Calculated properties

AgCu2Ga [P4/mmm], +1% biaxial strain in the (001) plane
functional: r²SCAN
remark: doubtful
energy relative to the unstrained cell: 0.710 meV/atom

Hf3ZrN4 [C2/m, monoclinic], -1.5% uniaxial strain along [010]
functional: PET-OMat-S (machine-learned potential)
energy relative to the unstrained cell: 2.544 meV/atom
uniaxial stress, positive in tension: -4.746 GPa

Fe2S3 [R-3c, rhombohedral], +1.5% uniaxial strain along [0001]
functional: r²SCAN
energy relative to the unstrained cell: 1.845 meV/atom
uniaxial stress, positive in tension: 2.447 GPa

La2WO6 [I-42m], +2% biaxial strain in the (001) plane, other dimensions held
functional: CHGNet 0.3.0 (machine-learned potential)
energy relative to the unstrained cell: 8.358 meV/atom
mean in-plane stress, positive in tension: 3.689 GPa

Cd2Ta2O7 [Fd-3m, cubic], -3% biaxial strain in the (001) plane
functional: CHGNet 0.3.0 (machine-learned potential)
energy relative to the unstrained cell: 18.79 meV/atom
mean in-plane stress, positive in tension: -7.764 GPa

A15 V3Ga, +2.25% shear strain between [110] and [001]
functional: CHGNet 0.3.0 (machine-learned potential)
energy relative to the unstrained cell: 0.599 meV/atom
shear stress: 0.618 GPa

Au2Pb [Fd-3m, cubic], +3.6% biaxial strain in the (110) plane
functional: LDA
energy relative to the unstrained cell: 23.96 meV/atom
mean in-plane stress, positive in tension: 4.910 GPa

Mo3Ag [P2/m, monoclinic], +3% uniaxial strain along [100], other dimensions held
functional: PET-MAD-S 1.6 (machine-learned potential)
energy relative to the unstrained cell: 12.73 meV/atom
uniaxial stress, positive in tension: 8.099 GPa